| Compound | Symmetry | Case | Theory | Result |
|---|---|---|---|---|
| PbFBr | - | 2D slab | DFT (r2SCAN) | hole mass (harmonic mean over directions) 0.960 m_e; mean in-plane Young's modulus of the sheet 49.88 N/m |
| Ga2Y2Sc3N7 | R3m | - | DFT (r2SCAN) | hole mass (harmonic mean over directions) 0.600 m_e |